With PBE0-D3(BJ), we obtain for the gas-phase reaction Co(acac)(C2H4)2 → Co(C2H4)2 + acac (acac: acetylacetonato) (remark: a ground state's spin is unsure) a shortest Co-O bond length to the leaving ligand in the reactant of 1.922 angstrom, a maximum Co-O distance to the leaving ligand in the reactant of 2.025 angstrom, a total Wiberg-Mayer bond index to the leaving ligand of 0.52, a Bader fragment charge of the leaving ligand before dissociation of -0.74 e and a ΔE_elec for dissociation into unrelaxed fragments of 489 kJ/mol.